Relaxed structures from a DFT study of these cases:
- C on O's site with added H near the interface of amorphous Al2O3 on amorphous InGaZn4O7
- C on O's site near the interface of amorphous Al2O3 on amorphous InGaZn4O7

They can include metastable forms and reference structures, such as a clean host or a free molecule. Learned potentials proposed many of the starting structures, and made any amorphous part.

A periodic cell (Al52CGa11In11O154Zn44, charge +4), relaxed in r2SCAN:
273
Lattice="11 0 0 0 11 0 0 0 25.5228" pbc="T T T"
Al 3.594 1.296 0.029
O 2.155 0.267 0.059
O 5.532 3.92 0.144
Zn 3.559 4.309 0.067
Zn 2.474 6.775 0.064
Zn 0.51 1.272 0.171
Al 10.633 4.58 0.295
O 8.542 7.642 0.333
Zn 5.052 8.64 0.345
Ga 6.657 0.465 0.435
In 7.35 5.726 0.521
Zn 10.558 7.881 0.493
O 7.013 9.696 0.627
O 3.169 8.742 0.755
Zn 8.624 2.285 1.346
O 2.959 5.578 1.428
O 5.951 7.173 1.37
O 3.942 1.839 1.688
O 10.405 1.51 1.866
O 6.852 1.391 2.035
O 7.734 3.994 1.957
O 10.764 4.488 2.116
In 5.654 3.165 2.218
In 7.699 8.419 2.18
Zn 4.428 6.507 2.34
O 0.731 7.641 2.252
Zn 1.296 5.769 2.483
Zn 2.317 8.854 2.53
Zn 10.728 10.87 2.878
Ga 3.004 0.91 3.001
Zn 0.365 2.754 3.118
O 1.665 10.615 3.099
O 8.118 6.653 3.207
O 9.518 9.312 3.163
O 4.82 4.829 3.263
In 9.021 4.681 3.467
O 3.775 7.897 3.603
Zn 6.324 0.554 3.662
O 2.166 2.424 3.772
O 6.929 9.552 3.768
O 4.417 10.963 3.775
Zn 10.689 7.84 3.883
O 5.35 2.483 4.431
O 1.901 5.49 4.407
Zn 5.089 9.118 4.353
In 3.366 3.901 4.644
Ga 8.635 10.137 4.641
O 10.264 3.342 4.705
Zn 5.757 5.657 4.712
O 10.307 0.146 4.909
O 9.956 6.279 4.93
Zn 2.64 7.262 5.033
O 7.68 0.663 5.133
O 7.574 4.788 5.091
Ga 8.132 6.695 5.101
O 1.006 8.399 5.214
Zn 1.06 10.386 5.411
Zn 4.346 1.052 5.454
O 6.447 7.24 5.554
In 0.342 4.877 5.758
Zn 9.555 1.706 5.879
O 2.636 0.486 6.076
In 6.544 3.243 6.144
O 4.691 4.663 6.066
O 8.8 8.761 6.165
O 5.083 9.704 6.262
Zn 6.542 10.994 6.582
O 1.903 3.729 6.686
O 3.143 7.761 6.897
Zn 1.661 1.789 7.018
Zn 5.426 7.977 7.017
O 5.45 1.536 7.059
O 8.257 2.443 7.159
Zn 3.279 9.919 7.237
In 0.96 7.956 7.358
C 8.464 8.961 7.398
O 0.322 6.047 7.508
O 1.12 9.946 7.51
O 10.841 1.646 7.582
O 7.674 9.899 7.727
Zn 4.713 4.967 7.938
O 6.314 4.038 8.245
Zn 4.325 1.293 8.625
Zn 9.769 2.905 8.555
Ga 2.026 3.976 8.551
O 5.399 6.891 8.601
Zn 0.211 0.111 8.741
Zn 3.439 7.069 8.731
Zn 7.105 2.307 8.758
O 2.692 2.26 8.938
O 4.062 10.373 8.984
Zn 10.376 5.607 9.133
O 3.266 5.16 9.226
Zn 7.139 5.381 9.332
O 8.86 4.486 9.357
O 0.509 4.004 9.549
O 2.004 7.971 9.533
In 8.784 8.545 9.617
O 9.786 10.326 9.832
O 5.82 1.474 9.986
O 8.641 2.07 10.116
O 10.383 7.205 10.224
O 1.28 0.188 10.405
O 7.584 7.011 10.388
Zn 5.689 7.436 10.518
In 2.805 9.711 10.611
Zn 5.503 10.513 10.559
Ga 8.614 0.403 10.847
Ga 1.05 7.357 11.013
In 2.327 1.862 11.081
O 7.347 10.076 11.056
Ga 8.55 3.675 11.181
O 6.717 4.071 11.243
Zn 3.53 5.187 11.32
O 4.645 8.828 11.276
Ga 5.553 2.606 11.411
Zn 0.531 4.417 11.516
O 3.854 3.296 11.611
Zn 10.952 10.291 11.62
O 3.783 0.355 11.676
O 9.699 4.979 11.88
O 1.752 5.894 11.932
Zn 8.947 6.854 11.912
O 5.031 6.206 11.96
O 1.237 8.892 11.989
O 0.739 2.654 12.204
O 9.614 0.422 12.383
O 9.42 8.622 12.572
Zn 6.49 5.327 12.843
O 8.455 2.73 12.893
Zn 7.839 9.623 13.042
O 5.779 1.608 13.05
Zn 4.727 7.853 13.064
Ga 10.173 2.038 13.239
Al 4.25 0.544 13.363
O 8.033 6.227 13.654
Zn 0.011 8.555 13.675
Zn 9.686 5.253 13.897
O 3.001 7.555 13.893
Zn 4.28 3.331 14.022
O 3.226 1.693 14.065
Ga 7.124 2.439 14.148
Al 2.017 6.111 14.147
O 6.382 8.341 14.069
Zn 1.578 2.647 14.212
O 2.662 4.444 14.202
O 0.22 6.655 14.214
O 6.155 4.069 14.315
O 4.253 9.999 14.292
O 0.258 1.179 14.385
O 10.487 3.655 14.438
O 7.209 10.666 14.555
O 1.22 9.604 14.793
Al 2.859 8.959 14.949
Al 7.57 7.334 15.014
Al 5.805 9.77 15.251
Al 0.343 10.952 15.559
O 7.817 1.89 15.754
O 9.102 7.772 15.831
O 9.682 10.383 15.924
Al 8.117 0.178 15.971
O 4.298 5.662 15.989
O 1.782 6.012 16.013
O 4.543 3.205 16.108
Al 5.869 4.774 16.068
Al 0.127 6.729 16.072
Al 10.747 3.736 16.164
Al 2.943 4.395 16.164
O 6.751 6.38 16.202
O 1.485 3.208 16.255
O 5.332 0.146 16.528
O 10.087 5.383 16.573
O 3.19 8.449 16.583
O 6.468 8.907 16.666
O 7.381 4.14 16.958
Al 9.714 8.955 16.987
O 0.882 0.487 17.059
Al 4.812 1.766 17.103
O 0.328 8.211 17.067
O 9.827 2.822 17.274
Al 3.486 6.46 17.417
Al 1.586 1.947 17.553
Al 7.93 2.503 17.554
Al 8.545 5.326 17.559
O 7.728 0.063 17.719
Al 6.401 7.447 17.786
Al 1.923 8.658 17.83
O 3.263 1.502 17.927
O 3.045 4.697 17.931
Al 6.087 10.25 17.974
O 6.128 2.341 18.191
O 5.008 6.523 18.416
O 7.766 6.58 18.539
O 2.398 7.185 18.613
O 9.434 9.425 18.672
O 1.062 2.909 18.93
O 2.209 10.029 18.854
O 5.927 8.804 19.032
O 8.738 1.904 19.146
Al 10.167 3.047 19.139
O 9.156 4.559 19.103
O 5.083 0.128 19.314
Al 8.924 0.14 19.266
Al 3.319 0.335 19.266
Al 2.473 4.154 19.483
Al 5.707 3.083 19.723
O 3.897 3.071 20.098
O 6.424 4.678 20.054
O 1.101 5.264 20.062
Al 8.152 5.608 20.147
Al 5.16 5.916 20.074
O 0.692 8.391 20.142
Al 9.965 8.498 20.07
O 10.655 0.231 20.266
Al 1.974 6.938 20.317
Al 1.166 10.12 20.422
O 9.287 6.99 20.463
Al 4.992 8.639 20.54
O 3.538 5.561 20.633
O 7.73 10.767 20.566
O 2.425 0.413 20.805
Al 6.087 0.327 20.86
O 10.507 3.008 20.975
O 3.262 8.328 20.958
O 5.869 2.048 21.15
O 5.816 7.161 21.178
Al 0.541 4.352 21.434
Al 10.725 1.397 21.682
O 9.49 9.159 21.672
O 5.262 9.966 21.65
Al 4.209 2.59 21.833
O 8.349 5.518 22.009
O 2.142 3.749 22.078
O 1.782 6.607 22.133
Al 8.991 7.271 22.191
Al 8.367 10.441 22.249
O 0.93 10.031 22.375
O 9.218 1.074 22.529
Al 3.246 5.325 22.496
Al 2.325 0.288 22.59
Al 2.912 8.077 22.713
O 3.932 1.126 22.8
O 4.652 4.051 22.79
O 6.806 0.3 22.999
O 1.038 1.577 22.975
O 10.767 4.793 22.993
Al 5.921 7.229 23.055
O 7.615 7.869 23.069
O 4.151 6.845 23.168
Al 8.931 4.55 23.312
O 10.374 7.467 23.309
O 7.523 3.353 23.373
Al 10.58 9.283 23.389
Al 5.044 10.544 23.375
Al 7.878 1.639 23.512
O 3.232 9.828 23.506
Al 0.749 6.35 23.645
Al 1.608 3.226 23.784
Al 5.995 4.172 23.915
O 8.925 9.896 23.936
O 2.282 5.099 24.124
O 6.441 5.842 24.127
O 5.751 8.863 24.1
O 1.862 7.873 24.184
Al 7.703 8.812 24.611
O 2.986 2.698 24.774
Al 2.08 9.533 25.015
O 5.03 0.365 25.094
O 0.361 3.132 25.134
O 9.022 4.749 25.095
O 0.256 9.526 25.124
O 8.033 1.444 25.238
O 0.358 6.14 25.465

A periodic cell (Al52CGa11In11O154Zn44, charge +1, net moment 1 μB), relaxed in r2SCAN:
273
Lattice="11 0 0 0 11 0 0 0 25.5228" pbc="T T T"
O 2.146 0.273 0.026
Al 3.586 1.302 0.052
Zn 3.558 4.311 0.075
Zn 0.518 1.285 0.198
O 5.505 3.86 0.169
Zn 2.383 6.817 0.17
O 8.566 7.736 0.202
Al 10.647 4.561 0.331
Zn 5.054 8.626 0.354
Ga 6.62 0.451 0.475
Zn 10.526 7.869 0.481
O 6.992 9.689 0.596
In 7.489 5.778 0.652
O 3.159 8.76 0.754
Zn 8.605 2.207 1.422
O 2.953 5.558 1.435
O 5.923 7.194 1.395
O 3.916 1.823 1.71
O 10.404 1.466 1.855
O 6.822 1.297 2.095
O 7.731 3.838 2.061
O 10.803 4.437 2.128
In 7.707 8.384 2.144
O 0.761 7.6 2.192
In 5.664 3.119 2.265
Zn 4.428 6.474 2.37
Zn 1.302 5.713 2.529
O 8.402 6.449 2.526
Zn 2.338 8.835 2.563
Zn 10.702 10.822 2.857
Ga 3.009 0.887 3.057
Zn 0.318 2.736 3.145
O 9.495 9.268 3.122
O 1.643 10.59 3.09
O 4.832 4.802 3.29
In 8.947 4.723 3.545
O 3.735 7.853 3.617
Zn 10.565 7.702 3.731
O 6.928 9.526 3.691
Zn 6.27 0.526 3.768
O 2.125 2.385 3.784
O 4.384 10.875 3.752
O 5.316 2.413 4.431
O 1.908 5.449 4.42
Zn 5.174 8.946 4.41
Ga 8.577 10.081 4.617
O 10.21 3.329 4.717
In 3.379 3.807 4.662
O 10.262 0.128 4.845
Zn 5.7 5.699 4.764
O 9.859 6.233 4.912
Zn 2.583 7.258 5.085
O 0.871 8.346 5.096
O 7.527 4.839 5.232
O 7.593 0.521 5.287
Zn 1.051 10.335 5.292
O 6.395 7.308 5.466
Zn 4.399 0.654 5.592
In 0.35 4.843 5.738
Zn 9.48 1.621 5.895
Ga 8.097 6.547 5.863
O 2.551 0.349 6.063
O 4.65 4.628 6.071
In 6.435 3.166 6.17
O 5.032 9.749 6.2
O 8.633 9.168 6.311
O 1.855 3.623 6.646
O 3.298 7.711 6.815
Zn 6.661 10.786 6.899
Zn 1.597 1.681 6.963
C 8.851 8.036 6.995
O 5.455 1.435 7.074
O 8.223 2.441 7.145
In 0.07 8.034 7.051
Zn 5.501 8.12 7.189
Zn 3.103 9.69 7.294
O 0.609 6.058 7.518
O 1.041 9.738 7.512
O 10.786 1.574 7.564
Zn 4.706 5.088 7.933
O 6.251 3.992 8.224
Zn 2.568 6.792 8.277
O 6.718 9.628 8.443
Zn 9.727 2.905 8.501
Ga 2 3.851 8.511
O 5.622 6.733 8.525
Zn 4.281 1.233 8.595
Zn 0.163 -0.001 8.688
Zn 7.04 2.296 8.76
O 2.616 2.15 8.89
O 3.912 10.356 8.941
O 3.174 5.112 9.141
Zn 7.181 5.511 9.08
O 8.857 4.571 9.234
Zn 10.443 5.641 9.151
In 8.412 8.668 9.202
O 0.478 3.955 9.518
O 9.62 10.283 9.706
O 2.387 7.773 9.853
O 5.756 1.424 9.955
O 8.63 2.119 10.071
Zn 5.717 10.287 10.085
O 10.495 7.22 10.223
O 1.216 0.057 10.329
O 7.599 7.105 10.342
Zn 5.563 7.368 10.364
In 2.878 9.669 10.67
Ga 8.623 0.45 10.846
In 2.226 1.769 11.003
Ga 8.495 3.712 11.115
Ga 1.126 7.319 11.08
Zn 3.521 5.164 11.223
O 4.797 8.886 11.247
O 6.668 4.005 11.257
O 7.292 10.306 11.267
Ga 5.484 2.543 11.376
O 3.783 3.251 11.542
Zn 0.513 4.402 11.486
Zn 10.843 10.084 11.468
Zn 9.012 7.001 11.719
O 3.574 0.361 11.787
O 9.676 4.987 11.786
O 4.999 6.198 11.905
O 1.757 5.819 12.048
O 1.239 8.868 12.05
O 0.789 2.667 12.225
O 9.777 0.48 12.259
O 9.447 8.685 12.623
Zn 6.497 5.346 12.761
O 8.469 2.708 12.86
Zn 4.758 7.883 12.977
Zn 7.782 9.614 13.015
O 5.708 1.655 13.087
Ga 10.204 2.049 13.19
Al 4.198 0.549 13.394
O 8.038 6.271 13.565
Zn 0.042 8.601 13.695
Zn 9.693 5.32 13.775
O 3.039 7.55 13.874
Zn 4.328 3.301 14.02
Al 2.036 6.093 14.044
Ga 7.138 2.462 14.109
O 6.376 8.34 14.083
Zn 1.63 2.648 14.18
O 2.728 4.435 14.218
O 0.239 6.68 14.208
O 3.268 1.669 14.277
O 6.196 4.108 14.301
O 4.262 9.992 14.308
O 10.492 3.739 14.381
O 0.217 1.272 14.463
O 7.223 10.658 14.582
O 1.26 9.642 14.832
Al 2.884 8.942 14.936
Al 7.592 7.323 14.956
Al 5.813 9.768 15.245
Al 0.371 10.994 15.571
O 7.817 1.905 15.742
O 9.081 7.809 15.818
O 9.714 10.412 15.941
Al 8.139 0.194 15.963
Al 5.897 4.788 16.043
O 4.344 5.7 15.996
O 1.824 6.019 15.977
Al 0.18 6.721 16.044
O 4.603 3.255 16.128
Al 10.754 3.765 16.102
Al 2.971 4.433 16.136
O 1.494 3.25 16.242
O 6.819 6.383 16.201
O 5.334 0.161 16.536
O 10.111 5.413 16.575
O 3.2 8.428 16.583
O 6.404 8.908 16.687
O 7.396 4.157 16.961
Al 9.73 8.96 16.964
O 0.897 0.521 17.083
Al 4.833 1.786 17.08
O 0.338 8.201 17.057
O 9.848 2.856 17.239
Al 3.507 6.491 17.398
Al 1.61 1.992 17.526
Al 7.953 2.53 17.524
Al 8.552 5.364 17.529
O 7.737 0.04 17.709
Al 6.418 7.459 17.783
Al 1.93 8.656 17.819
O 3.282 1.532 17.918
O 3.065 4.72 17.919
Al 6.083 10.254 17.969
O 6.155 2.337 18.187
O 5.02 6.551 18.425
O 7.778 6.596 18.55
O 2.41 7.191 18.614
O 9.458 9.422 18.66
O 2.218 10.029 18.84
O 1.087 2.933 18.918
O 8.773 1.906 19.1
Al 10.191 3.068 19.101
O 9.165 4.571 19.083
O 5.966 8.819 19.061
Al 8.931 0.141 19.236
Al 3.32 0.347 19.245
O 5.082 0.136 19.315
Al 2.495 4.174 19.471
Al 5.723 3.086 19.707
O 6.438 4.682 20.041
O 3.92 3.087 20.098
O 1.118 5.278 20.059
Al 8.168 5.608 20.14
Al 5.175 5.921 20.071
O 0.708 8.398 20.14
Al 9.979 8.492 20.058
O 10.658 0.241 20.258
Al 1.999 6.946 20.32
Al 1.167 10.132 20.412
O 9.319 6.978 20.462
O 7.74 10.796 20.547
O 3.554 5.562 20.632
Al 5.019 8.634 20.553
O 2.427 0.417 20.786
Al 6.09 0.335 20.857
O 10.521 3.02 20.942
O 3.286 8.321 20.965
O 5.892 2.061 21.14
O 5.831 7.15 21.187
Al 0.553 4.357 21.425
O 9.491 9.168 21.642
O 5.273 9.973 21.647
Al 10.725 1.417 21.666
Al 4.245 2.61 21.838
O 8.347 5.526 22.015
O 2.159 3.756 22.067
O 1.803 6.61 22.133
Al 8.998 7.279 22.183
Al 8.382 10.47 22.223
O 0.928 10.048 22.36
O 9.214 1.113 22.519
Al 3.262 5.319 22.507
Al 2.33 0.3 22.576
Al 2.939 8.063 22.727
O 3.943 1.13 22.768
O 4.686 4.063 22.812
O 1.045 1.593 22.943
O 6.811 0.31 22.985
O 10.765 4.798 22.974
O 7.613 7.902 23.028
Al 5.945 7.211 23.082
O 4.176 6.825 23.167
Al 8.924 4.566 23.337
O 10.398 7.474 23.276
O 7.527 3.359 23.399
Al 10.587 9.29 23.378
Al 5.045 10.545 23.374
Al 7.878 1.641 23.543
O 3.229 9.83 23.489
Al 0.766 6.342 23.645
Al 1.617 3.233 23.781
O 8.938 9.932 23.894
Al 6.012 4.191 23.991
O 2.278 5.086 24.116
O 5.736 8.862 24.085
O 6.491 5.857 24.206
O 1.886 7.858 24.191
Al 7.701 8.855 24.573
O 2.99 2.692 24.765
Al 2.08 9.534 25.009
O 5.013 0.373 25.082
O 0.366 3.127 25.119
O 9.041 4.73 25.118
O 0.262 9.515 25.101
O 7.998 1.431 25.267
O 0.346 6.126 25.445

A periodic cell (Al52CGa11In11O154Zn44, charge -1, net moment 1 μB), relaxed in r2SCAN:
273
Lattice="11 0 0 0 11 0 0 0 25.5228" pbc="T T T"
Al 3.611 1.346 0.028
Zn 3.544 4.403 0.062
O 8.552 7.734 0.146
Zn 0.547 1.326 0.203
O 5.507 3.906 0.164
Al 10.662 4.576 0.349
Zn 2.191 6.984 0.411
Zn 5.054 8.614 0.353
Ga 6.625 0.468 0.507
Zn 10.487 7.915 0.523
O 6.984 9.702 0.551
In 7.519 5.783 0.664
O 3.177 8.841 0.784
Zn 8.619 2.233 1.425
O 2.944 5.599 1.443
O 5.942 7.187 1.387
O 3.954 1.836 1.69
O 10.427 1.521 1.822
O 7.767 3.895 2.039
O 6.855 1.319 2.112
O 10.84 4.442 2.136
O 0.836 7.598 2.146
In 7.721 8.412 2.095
In 5.706 3.164 2.262
Zn 4.425 6.504 2.383
O 8.514 6.509 2.502
Zn 1.314 5.698 2.625
Zn 2.363 8.882 2.648
O 9.538 9.352 2.838
Zn 10.76 10.85 2.79
O 1.688 10.664 2.958
Ga 3.049 0.927 3.052
Zn 0.339 2.726 3.163
O 4.848 4.84 3.28
In 8.975 4.756 3.577
O 3.779 7.892 3.636
O 6.927 9.597 3.585
Zn 10.476 7.748 3.674
O 2.17 2.41 3.793
O 4.388 10.962 3.844
Zn 6.284 0.612 3.857
O 5.493 2.504 4.367
O 2.002 5.431 4.446
Zn 5.288 8.917 4.432
Ga 8.62 10.006 4.517
O 10.214 3.257 4.711
In 3.449 3.801 4.676
O 10.274 0.111 4.771
Zn 5.735 5.71 4.767
O 10.049 6.133 4.857
O 0.913 8.331 4.975
Zn 2.593 7.277 5.104
O 7.557 4.955 5.184
O 7.683 0.422 5.328
O 9.002 8.457 5.416
Zn 0.924 10.26 5.391
O 6.328 7.344 5.495
Zn 4.293 0.46 5.729
In 0.414 4.766 5.721
Ga 8.118 6.763 5.839
Zn 9.456 1.582 5.871
O 4.669 4.653 6.094
O 2.44 0.207 6.2
In 6.471 3.236 6.163
O 5.173 9.748 6.198
O 1.887 3.536 6.64
In 10.69 7.88 6.738
O 3.279 7.762 6.846
Zn 6.687 10.852 6.931
O 5.387 1.482 7.017
Zn 1.561 1.633 7.055
O 8.208 2.436 7.137
Zn 5.332 8.112 7.182
O 0.722 6.053 7.432
O 0.729 9.535 7.458
Zn 2.782 9.596 7.467
O 10.728 1.495 7.585
C 8.846 6.998 7.683
Zn 4.742 5.126 7.984
O 6.338 4.099 8.181
Zn 2.421 6.782 8.244
Zn 9.72 2.886 8.517
Ga 2 3.866 8.495
O 5.6 6.805 8.54
O 6.83 9.818 8.526
Zn 4.259 1.199 8.568
Zn 7.407 5.748 8.703
Zn 0.031 10.869 8.67
Zn 7.015 2.388 8.787
O 2.596 2.15 8.903
Zn 10.331 5.74 8.932
O 3.855 10.326 8.919
O 3.177 5.111 9.142
In 8.354 8.556 9.142
O 8.837 4.519 9.309
O 0.44 4.005 9.434
O 9.537 10.176 9.776
O 5.699 1.452 9.926
O 2.416 7.751 9.86
O 8.592 2.091 10.072
Zn 5.741 10.291 10.125
O 10.53 7.08 10.324
O 1.192 10.999 10.261
Zn 5.559 7.316 10.404
O 7.531 7.155 10.502
In 2.878 9.648 10.692
Ga 8.586 0.43 10.864
In 2.16 1.737 10.977
Ga 8.44 3.726 11.083
Ga 1.16 7.279 11.088
Zn 3.51 5.124 11.214
O 6.623 3.935 11.346
O 4.795 8.887 11.259
Ga 5.437 2.502 11.396
Zn 0.436 4.44 11.379
Zn 10.815 10.011 11.427
O 7.166 10.505 11.453
O 3.736 3.213 11.571
Zn 9.025 6.984 11.719
O 3.505 0.357 11.821
O 9.623 4.946 11.845
O 4.954 6.172 11.952
O 1.758 5.78 12.076
O 1.239 8.844 12.056
O 9.829 0.472 12.208
O 0.76 2.705 12.185
O 9.431 8.678 12.666
Zn 6.501 5.347 12.754
O 8.463 2.667 12.882
Zn 4.753 7.874 12.978
Zn 7.766 9.596 13.031
O 5.646 1.66 13.142
Ga 10.201 2.036 13.148
Al 4.14 0.559 13.424
O 8.021 6.256 13.62
Zn 0.045 8.603 13.693
Zn 9.679 5.311 13.789
O 3.032 7.551 13.889
Zn 4.319 3.288 14.015
Al 2.033 6.086 14.025
Ga 7.126 2.457 14.111
Zn 1.599 2.701 14.146
O 6.351 8.338 14.111
O 2.737 4.442 14.246
O 0.246 6.688 14.237
O 3.214 1.674 14.321
O 6.194 4.105 14.324
O 4.243 10.004 14.333
O 0.211 1.291 14.447
O 10.527 3.758 14.396
O 7.223 10.646 14.619
O 1.257 9.652 14.839
Al 2.875 8.944 14.944
Al 7.581 7.329 14.974
Al 5.799 9.774 15.255
Al 0.38 0.021 15.56
O 7.803 1.909 15.764
O 9.046 7.842 15.852
Al 8.141 0.202 15.977
Al 5.901 4.79 16.044
O 4.356 5.709 16.013
O 1.846 6.03 16.006
O 9.726 10.44 15.959
O 4.597 3.262 16.145
Al 10.761 3.785 16.113
Al 2.982 4.435 16.147
Al 0.207 6.722 16.062
O 6.836 6.385 16.24
O 1.496 3.27 16.265
O 5.324 0.173 16.555
O 10.112 5.435 16.595
O 3.193 8.44 16.594
O 6.355 8.91 16.706
O 7.395 4.167 16.974
Al 9.74 8.982 16.967
O 0.911 0.537 17.076
Al 4.832 1.797 17.091
O 0.341 8.21 17.067
O 9.853 2.87 17.244
Al 3.494 6.501 17.398
Al 1.615 2.009 17.532
Al 7.957 2.549 17.524
Al 8.532 5.4 17.523
O 7.736 0.025 17.722
Al 6.409 7.472 17.8
Al 1.93 8.673 17.832
O 3.284 1.547 17.939
O 3.072 4.729 17.936
Al 6.074 10.261 17.979
O 6.16 2.343 18.197
O 5.008 6.573 18.436
O 7.767 6.614 18.578
O 2.409 7.207 18.625
O 9.479 9.439 18.668
O 1.088 2.944 18.931
O 2.222 10.048 18.853
O 8.776 1.913 19.097
Al 10.189 3.086 19.101
O 9.157 4.585 19.079
O 5.976 8.834 19.082
Al 8.934 0.149 19.237
O 5.085 0.149 19.331
Al 3.325 0.364 19.263
Al 2.5 4.19 19.49
Al 5.728 3.093 19.715
O 6.438 4.689 20.045
O 3.928 3.094 20.104
O 1.117 5.301 20.066
Al 8.174 5.625 20.146
Al 5.175 5.928 20.071
Al 9.996 8.503 20.06
O 0.723 8.42 20.151
O 10.668 0.264 20.264
Al 2.01 6.966 20.334
Al 1.173 10.153 20.432
O 9.346 6.984 20.461
O 3.554 5.571 20.631
Al 5.025 8.64 20.565
O 7.749 10.808 20.55
O 2.438 0.429 20.805
Al 6.101 0.344 20.875
O 10.512 3.043 20.941
O 3.297 8.328 20.979
O 5.898 2.071 21.148
O 5.84 7.153 21.181
Al 0.55 4.376 21.427
O 9.507 9.185 21.634
Al 10.729 1.442 21.671
O 5.279 9.983 21.654
Al 4.248 2.623 21.846
O 2.167 3.767 22.041
O 8.357 5.544 22.015
O 1.816 6.637 22.142
Al 9.022 7.295 22.183
Al 8.4 10.48 22.222
O 0.931 10.074 22.375
O 9.22 1.13 22.52
Al 3.264 5.329 22.51
Al 2.332 0.321 22.602
O 3.948 1.146 22.778
O 4.696 4.078 22.807
Al 2.962 8.059 22.755
O 1.051 1.626 22.934
O 6.823 0.316 22.974
O 10.766 4.817 22.968
O 7.619 7.938 22.988
Al 5.962 7.212 23.073
O 4.198 6.815 23.155
Al 8.932 4.583 23.343
O 10.426 7.491 23.267
O 7.532 3.372 23.391
Al 10.605 9.3 23.396
Al 5.053 10.547 23.383
Al 7.88 1.653 23.548
O 3.245 9.831 23.481
Al 0.803 6.359 23.675
Al 1.632 3.269 23.779
O 8.953 9.943 23.889
Al 6.02 4.213 23.993
O 2.256 5.089 24.091
O 5.732 8.855 24.072
O 6.531 5.871 24.184
O 1.927 7.855 24.233
Al 7.695 8.872 24.548
O 3.021 2.748 24.759
Al 2.102 9.561 25.012
O 5.035 0.4 25.071
O 0.385 3.159 25.11
O 9.056 4.724 25.119
O 0.281 9.523 25.106
O 7.994 1.449 25.268
O 2.162 0.327 25.436
O 0.315 6.154 25.444
